Calculated properties

AlGa5PAs2Sb3 (No. 8) | DFT (r2SCAN) | formation energy per atom: -0.32 eV per atom
Sc5GaN6 (C2/m) | DFT-PBEsol | formation energy per atom: -1.75 eV per atom
TaSe3 (P21/m) | r2SCAN+D3(BJ) | formation energy per atom: -0.76 eV per atom
AuTlBr4 (No. 12), ultrathin sheet, layer number N = 1 | SG4 (remark: doubtful: it includes the strain energy of another functional's geometry) | formation energy per atom: -0.45 eV per atom
Ga4PBiSb2 (No. 111) | hybrid DFT (HSE06) (remark: doubtful: it includes the strain energy of another functional's geometry) | formation energy per atom: -0.19 eV per atom
Sb2Te5 (C2/m), sheet, 1 layer | optB86b-vdW (remark: doubtful: it includes the strain energy of another functional's geometry) | formation energy per atom: 0.16 eV per atom
MgAuAg3 (Cmcm) | DFT-PBEsol | formation energy per atom: -0.23 eV per atom
MgGaAlSe2TeS (No. 1) | DFT (r2SCAN) | formation energy per atom: -0.98 eV per atom
VRh2Pt (Ama2) | hybrid DFT (HSE06) (remark: doubtful: it includes the strain energy of another functional's geometry) | formation energy per atom: -0.51 eV per atom
Hf2SnS6 (P-31m), sheet, 1 layer | optB88-vdW (remark: doubtful: it includes the strain energy of another functional's geometry) | formation energy per atom: -1.25 eV per atom
Ca2Pd2Au3 (No. 12) | vdW-DF3-opt1 (remark: doubtful: it includes the strain energy of another functional's geometry) | formation energy per atom: -0.67 eV per atom
La3Ni7Cu2 (No. 12) | SevenNet-0 (machine-learned potential) | formation energy per atom: -0.32 eV per atom
In3CuAl3Ge2 (P-62m) | DFT (r2SCAN) | formation energy per atom: 0.09 eV per atom
LiTlCl4 (No. 12), ultrathin sheet, layer number N = 1 | rVV10 | formation energy per atom: -1.18 eV per atom
Ni2SSe3 (C2/m) | r2SCAN+D3(BJ) | formation energy per atom: -0.36 eV per atom
Li3YAs2 (No. 164) | hybrid DFT (HSE06) | formation energy per atom: -1.16 eV per atom